DFT results

boron-doped GaN, rocksalt phase, doping level 2.08% of cation sites, fully relaxed, single Ga47BN48 SQS
functional: DFT-LDA
remark: not checked against measurements
lattice constant a: 4.187 Å

Lu3Cu4Ge4 (Immm), a is the shortest and c the longest lattice vector
functional: DFT (r2SCAN)
lattice constant a: 4.101 Å
lattice constant b: 6.564 Å
lattice constant c: 13.604 Å

polar orthorhombic (Pca21) Hf0.5Zr0.5O2 with Ba on 3.12% of the cation sites and compensating vacancies on 1.56% of the O sites, (001) film at +2% biaxial strain, one quasi-random Zr16Hf15BaO63 cell
functional: DFT-LDA
remark: not checked against measurements
lattice constant a: 5.321 Å
lattice constant b: 5.099 Å
lattice constant c: 4.976 Å

(Mg, V) co-doped layered hexagonal AlN with 33.3% Mg and 16.7% V on the cation sites, layers held flat, fully relaxed, single Al24Mg16V8N48 SQS
functional: DFT (r2SCAN)
remark: not checked against measurements
lattice constant a: 3.397 Å
lattice constant c: 4.174 Å